DFT (PBEsol) predicts that Ti3Ni in P4/mmm, tetragonal (remark: doubtful) has a λep of 0.540.

r2SCAN meta-GGA predicts that TaNb5N3 in Cm, monoclinic has a λep of 0.458 and a mean free path of electrons at 300 K of 4.833 nm.

r2SCAN meta-GGA gives W in Im-3m, cubic a λep of 0.255 and a mean free path of electrons at 300 K of 19.45 nm. When it is measured, the electron–phonon coupling constant is 0.25 (bcc).

r2SCAN meta-GGA gives Ta5Sn in Cmmm, orthorhombic a λep of 0.398 and a mean free path of electrons at 300 K of 5.508 nm.

DFT (PBEsol) gives ZrCu3S4 in P-43m, cubic (using the TiCu3S4 cell parameters) a λep of 0.378 and a mean free path of electrons at 300 K of 3.209 nm.

DFT (PBEsol) predicts that orthorhombic Mo2NiB2 has a λep of 0.233 and a mean free path of electrons at 300 K of 7.938 nm.

DFT (PBEsol) predicts that Ta3MoSnP3 in Amm2 (remark: doubtful) has a λep of 0.409 and a mean free path of electrons at 300 K of 3.447 nm.

r2SCAN meta-GGA gives LaCu4Ga in Cmmm, orthorhombic a λep of 0.430 and a mean free path of electrons at 300 K of 6.210 nm.

r2SCAN meta-GGA predicts that Y3Ir2Zn in P4/mmm, tetragonal (remark: doubtful) has a λep of 0.291.

DFT (PBEsol) predicts that VTaP2 in Pmc21, orthorhombic (remark: doubtful) has a λep of 0.247 and a mean free path of electrons at 300 K of 6.052 nm.

DFT (PBEsol) gives La2Al3Sn in Pmm2 a λep of 0.375 and a mean free path of electrons at 300 K of 5.761 nm.